{"compound": "SrB₂S₄", "space_group": "Cccm", "method": "HSE06", "heat of formation [eV per atom]": -1.0}
{"compound": "TiCo₂Al₅", "space_group": "P2/m", "method": "r²SCAN+rVV10", "heat of formation [eV per atom]": -0.2}
{"compound": "NbZn2Al", "space_group": "P4/mmm", "method": "PET-MAD-S 1.6 (machine-learned potential)", "heat of formation [eV per atom]": -0.3}
{"compound": "Pd6FeAl2", "space_group": "Fmmm", "method": "OFR2", "remark": "doubtful: it includes the strain energy of another functional's geometry", "heat of formation [eV per atom]": -0.5}